First-principles data

Compound & Case & Functional & Remark & Result \\
\hline
S substitutional at the Mo site of freestanding single-layer 2H-MoS₂ & - & dielectric-dependent range-separated hybrid r²SCAN & such values missed their lab check & transition level above valence band (+1/0) 0.56 eV; transition level below conduction band (+1/0) 2.19 eV; transition level relative to the vacuum level (+1/0) -6.10 eV; transition level above valence band (0/-1) 1.84 eV; transition level below conduction band (0/-1) 0.91 eV; transition level relative to the vacuum level (0/-1) -4.82 eV \\
an extra Hf atom in amorphous W2N & relaxed from the largest voids, mean over sites & DFT (r2SCAN) & this method missed its lab check; a learned potential made the glass; single hops understate the barrier to diffusion & barrier of the easiest single hop 2.26 eV; solution energy at the easiest hop's saddle (against bulk Hf) 0.83 eV \\